First-principles data

- HfNiPtCu [I4̄m2]: r²SCAN volume per atom 14.3 A^3/atom
- BaNiF₅ [Immm]: r2SCAN+U volume per atom 13.4 A^3/atom
- C₁₀H₂₄Cl₄CuN₄S₂ [P1̄]: r2SCAN+rVV10 occupation n_2p per N atom 4.0, occupied N 2p band center relative to the valence band maximum -6.16 eV, occupation n_1s per H atom 0.6, occupied H 1s band center relative to the valence band maximum -5.73 eV, occupation n_3d per Cu atom 9.4, occupied Cu 3d band center relative to the valence band maximum -1.98 eV
- LaNiGeSi [Cmcm]: r²SCAN ΔHf -0.85 eV/atom
- BaAu₁₂Al₆ [R3̄m]: r²SCAN absorption cross section per unit volume of a small sphere in water from 400 to 700 nm 18 μm²/μm³, absorption cross section per unit volume of a small sphere in water from 700 to 1350 nm 2.4 μm²/μm³
- RbK₂Cu₂F₇ [I4/mmm]: r²SCAN net spin moment 0.00 μB per atom
- Y₃Mn₃S₈ [R3̄m]: r²SCAN Y 4d PDOS at EF (states/eV/Y atom) 0.042, Mn 3d PDOS at EF (states/eV/Mn atom) 0.25, S 3p PDOS at EF (states/eV/S atom) 0.21
- LiMnInBr₄ [P2₁/m]: r2SCAN+U+rVV10 E(VB) − E(VB−1) in the spin channel of the valence-band maximum 0.16 eV